According to r2SCAN meta-GGA, Se substituting for Te in La3Te4 in I-43d (1 in 16) has an energy of substitution of -0.6 eV.

According to r2SCAN+D3(BJ), S substituting for Se (3-fold site) in Sb8Se3 in C2/m (1 in 9) has an energy of substitution of 0.0 eV.